Computed values

crystal  symmetry  system  functional  remark  result
Na2NiGaF7  Imma  -  DFT (PBEsol)  not the ground state  largest atomic spin magnetic moment 1.677 μ_B
NbAuAl  P-6m2  substitutional Ga impurity at the Al site, 1/12 substitution  r2SCAN meta-GGA  -  substitution energy E_sub 0.20 eV
NiSe  P63/m  (0001) surface, 3.7 Å film  DFT (PBEsol)  -  electron affinity χ 4.94 eV
CsCdInP2(100)  C2/m  6.8 Å thick film  HSE06 hybrid DFT  -  γ_surf 0.23 J m-2
Ta2Se  P4/nmm  -  rVV10  -  N(E) within ~0.2 eV of EF 0.706 states/eV per atom
ordered BeHg0.5Zn0.5S2(010)  Cm  7.3 Å thick film  DFT (PBEsol)  -  electron affinity χ 3.81 eV
Y2PtZn3  Pmm2  substitutional Al impurity at the Zn site (next to 2 Pt and 1 Zn), 1/24 substitution  vdW-DF3-opt1  -  N(E) within ~0.4 eV of EF 0.652 states/eV per atom
Na5PO4Te  P4/nmm  -  r2SCAN meta-GGA  -  enthalpy of formation -1.99 eV atom⁻¹
Sc5As4Se  Immm  neutral Sc-site vacancy (site 2 of 3), 30-atom cell, chemical potentials of the pure elements  MACE-MPA-0 (machine-learned potential)  -  formation energy E_f 3.87 eV
Hf6CoGa2  P-62m  substitutional Mo impurity at the Hf site (13-fold site), 8.33% Mo substitution  r²SCAN+SOC  -  N(E) within ~0.4 eV of EF 0.811 states/eV per atom
BeZnTe2(010)  Pna21  12.4 Å thick film  HSE12  -  calculated energy gap 3.13 eV
Fe9PtPdNi  Amm2  neutral H in an interstitial position, 24 atoms/cell  r2SCAN meta-GGA  -  N(E) within ~0.4 eV of EF 0.796 states/eV per atom; spin polarization around the Fermi energy -68.49 %; total spin magnetic moment of the cell 53.29 μ_B; largest atomic spin magnetic moment 2.938 μ_B
Sc2InAlN4  P4/mmm  (110) surface, 6.7 Å film  HSE06 hybrid DFT  -  electron affinity χ 3.05 eV
CrPt2Au  P4/mmm  substitutional Zn impurity at the Pt site, 1/16 substitution  DFT (PBEsol)  -  substitution energy E_sub -0.19 eV
WTiMo2Se8  Imm2  neutral Mo-on-Se antisite (site 4 of 4), 24-atom cell  r²SCAN+rVV10  -  N(E) within ~0.4 eV of EF 0.160 states/eV per atom
Ag2PdO2(110)  C2/m  11.3 Å thick film  r²SCAN+rVV10  -  calculated lowest direct bandgap 0.400 eV
TiVW(100)  P4/nmm  6.2 Å thick film  r2SCAN meta-GGA  -  N(E) within ~0.2 eV of EF 1.170 states/eV per atom
CoVO4  Cmcm  (100) surface, 8.1 Å film  DFT (PBEsol)  doubtful  γ_surf 2.13 J m-2
Sr6PtBi2  P-62m  neutral Sr-site vacancy (11-fold site), 27 atoms/cell  r²SCAN+SOC  -  N(E) within ~0.4 eV of EF 0.578 states/eV per atom
CaSn2O3  Pnma  -  SevenNet-0+D3(BJ) (machine-learned potential)  -  bulk elastic modulus 22 GPa
Zr2CuP  Amm2  Pd substituting for Cu, 1 in 7  HISS  -  N(E) within ~0.4 eV of EF 0.424 states/eV per atom
Cu8P  I4/mmm  -  r2SCAN meta-GGA  -  N(E) within ~0.2 eV of EF 0.306 states/eV per atom
CaZrTi2O7  C2  -  HSE06 hybrid DFT  -  calculated largest gap near EF 5.477 eV; calculated energy separation between the highest filled and lowest empty states 5.477 eV
Ti10Ga6C  P-31m  -  DFT (PBEsol)  -  C33 187.5 GPa; C44 87.72 GPa; ν_VRH 0.260